HISS predicts that a (100) film of ordered Hf0.5Ti0.5C (~10 Å thick ({110} of the parent cubic lattice), outermost Ti replaced by Nb) has a D(E) averaged from about 0.2 eV below to about 0.2 eV above EF of 0.293 states/eV per atom.
GAM gives LaZn2In (No. 51) a D(E) averaged from about 0.2 eV below to about 0.2 eV above EF of 0.489 states/eV per atom.
GGA-PBEsol predicts that the (101) surface plane of PdSn4 (No. 125) (t_film = 8.5 Å) has a D(E) averaged from about 0.2 eV below to about 0.2 eV above EF of 0.383 states/eV per atom.
r2SCAN+rVV10 predicts that CrRu2 (No. 12) has a D(E) averaged from about 0.2 eV below to about 0.2 eV above EF of 0.947 states/eV per atom.
GGA-PBEsol gives the (001) surface plane of ZrB12 (No. 225) (t_film = 11.0 Å) a D(E) averaged from about 0.2 eV below to about 0.2 eV above EF of 0.168 states/eV per atom.
r²SCAN predicts that the (110) surface plane of Rh2CoAl (No. 225) (t_film = 8.3 Å) has a D(E) averaged from about 0.2 eV below to about 0.2 eV above EF of 0.477 states/eV per atom and a highest spin magnetic moment among all atomic sites of 2.274 μ_B.
vdW-DF2 predicts that the (110) surface plane of Ti3Ru2Pt (No. 123) (t_film = 4.4 Å) (remark: doubtful) has a D(E) averaged from about 0.2 eV below to about 0.2 eV above EF of 0.873 states/eV per atom.
GGA-PBEsol predicts that the (110) surface plane of MoPd8 (No. 139) (t_film = 17.4 Å) has a D(E) averaged from about 0.2 eV below to about 0.2 eV above EF of 0.910 states/eV per atom.
WC predicts that a (100) film of Rh2Ge (approximately 11 Å thick, with Co on the outermost Rh sites) has a D(E) averaged from about 0.2 eV below to about 0.2 eV above EF of 0.930 states/eV per atom, a spin polarization P close to the Fermi level of -28.11 % and a highest spin magnetic moment among all atomic sites of 1.538 μ_B.
SCAN+rVV10 gives CrB-type VB a D(E) averaged from about 0.2 eV below to about 0.2 eV above EF of 0.279 states/eV per atom and a Fermi-surface average of vF of 4.130 10⁵ m/s.
SOGGA gives the (110) surface plane of Ti3Fe4Ga (No. 123) (t_film = 8.2 Å) a D(E) averaged from about 0.2 eV below to about 0.2 eV above EF of 0.958 states/eV per atom, a spin polarization P close to the Fermi level of -50.51 % and a highest spin magnetic moment among all atomic sites of 1.611 μ_B.
SG4 predicts that the (11-20) surface plane of YZrB4 (No. 191) (t_film = 9.6 Å) has a D(E) averaged from about 0.2 eV below to about 0.2 eV above EF of 0.364 states/eV per atom.
r²SCAN gives Au2GeSb (No. 166) a D(E) averaged from about 0.2 eV below to about 0.2 eV above EF of 0.404 states/eV per atom and a Fermi-surface average of vF of 10.70 10⁵ m/s.
HSEsol gives the (110) surface plane of RuRhAl2 (No. 225) (t_film = 10.5 Å) (remark: doubtful) a D(E) averaged from about 0.2 eV below to about 0.2 eV above EF of 0.224 states/eV per atom.
GGA-PBEsol gives Zr3FeCu (No. 12) a D(E) averaged from about 0.2 eV below to about 0.2 eV above EF of 0.969 states/eV per atom, an arithmetic mean of the Voigt and Reuss shear moduli of 23.78 GPa, an E_VRH of 66.79 GPa, a Poisson's ratio (Voigt–Reuss–Hill average) of 0.404, a polycrystalline longitudinal elastic wave velocity vl of 4.500 km/s and a transverse acoustic velocity vT in polycrystalline form of 1.803 km/s.
r²SCAN predicts that the (100) surface plane of Ta5Cr (No. 12) (t_film = 9.7 Å) has a D(E) averaged from about 0.2 eV below to about 0.2 eV above EF of 1.060 states/eV per atom.